{"formula": "TiIrO4", "sg": "I41md", "case": "(110) surface plane, slab thickness = 6.9 Å", "xc": "r2SCAN+rVV10", "electronic DOS in a window of about ±0.2 eV centered on the Fermi energy [states/eV per atom]": 0.576}
{"formula": "SrNiH6", "sg": "R-3m", "case": "neutral vacant H site (VH), calculated in a cell of 32 atoms", "xc": "PBEsol+SOC", "total spin moment per cell [Bohr magnetons]": 1, "max. atomic spin moment ms [Bohr magnetons]": 0.450, "largest magnitude of the atomic orbital moment μL [Bohr magnetons]": 0.042}
{"formula": "Y2RuFeSi2", "sg": "P-4m2", "case": "Ge substituting for Si (GeSi), sublattice concentration 1/8", "xc": "r2SCAN+SOC", "remark": "doubtful: it includes the strain energy of another functional's geometry", "substitution energy E_sub [eV]": 0.34}
{"formula": "HfTiMo2N2", "sg": "Pm", "case": "neutral Mo-on-Hf antisite (MoHf), calculated in a cell of 24 atoms", "xc": "MS-B86bl", "electronic DOS in a window of about ±0.4 eV centered on the Fermi energy [states/eV per atom]": 0.502}
{"formula": "CaLaPd4Ge2", "sg": "P-6m2", "case": "(11-20) surface plane, slab thickness = 10.9 Å", "xc": "r2SCAN+SOC", "work function [eV]": 3.70}
{"formula": "HgZn5Te6", "sg": "P-4m2", "case": "neutral vacant Te site (VTe) (site 2 of 3), 24-atom host supercell, chemical potentials taken from the elemental phases", "xc": "SevenNet-0 (machine-learned potential)", "energy of formation [eV]": 2.28}
{"formula": "CsKS", "sg": "P4/nmm", "case": "(100) surface plane, slab thickness = 7.6 Å", "xc": "HSE", "CBM depth below vacuum [eV]": 1.12}
{"formula": "Pt3Au2", "sg": "P-3m1", "case": "neutral vacant Au site (VAu), calculated in a cell of 35 atoms", "xc": "GGA-PBEsol", "electronic DOS in a window of about ±0.4 eV centered on the Fermi energy [states/eV per atom]": 0.989}
{"formula": "Y4ScSe7", "sg": "Cm", "case": "S substituting for Se (site 5 of 7), 1 in 21", "xc": "r²SCAN", "substitution energy E_sub [eV]": -0.36}
{"formula": "Mo3S3I", "sg": "R-3", "case": "Br substituting for I (BrI), sublattice concentration 1/4", "xc": "r2SCAN+SOC", "substitution energy E_sub [eV]": -0.52}
{"formula": "In3Te2", "case": "(11-20) film, about 9 Å thick, with Al for the outermost In", "xc": "r²SCAN", "work function [eV]": 4.24}
{"formula": "SrAl2Te4", "sg": "Cccm", "case": "Sb substituting for Te (SbTe) (site 2 of 2), sublattice concentration 1/24", "xc": "SOGGA", "remark": "doubtful: the moment doesn't fit the electron count, so bands are partly filled on this k-mesh", "total spin moment per cell [Bohr magnetons]": 0.516, "max. atomic spin moment ms [Bohr magnetons]": 0.112}
{"formula": "AlNbCN", "sg": "P3m1", "case": "(11-20) surface plane, slab thickness = 4.8 Å", "xc": "LDA", "remark": "doubtful: it includes the strain energy of another functional's geometry", "γ_surf [J m-2]": 1.97}
{"formula": "Pd2Au4In3", "sg": "C2/c", "case": "(001) surface, 10.2 Å film", "xc": "HSE", "calculated bandgap [eV]": 0.00}
{"formula": "Nb6VPt", "sg": "I4/mmm", "case": "neutral V vacancy, 32-atom cell", "xc": "GGA-PBEsol", "electronic DOS in a window of about ±0.4 eV centered on the Fermi energy [states/eV per atom]": 0.972}
{"formula": "MgCd4Te5", "sg": "R3m", "case": "(11-20) surface plane, slab thickness = 9.2 Å", "xc": "r²SCAN", "E_vac − E_VBM [eV]": 5.66}